Computed values

- α-cristobalite SiO₂(101) with 4.9 single Si-OH groups per nm², reaction O-InMe2* → O-In(CH2)* + CH4 (hydrogen transfer between ligands; following O-H* + InMe3 → O-InMe2* + CH4; the grafted In is bonded to one O and one OH of the surface), 1.63 nm² cell: r²SCAN+rVV10 (remark: not checked against measurements) reaction energy (to the separated products, at the best site found) 2.54 eV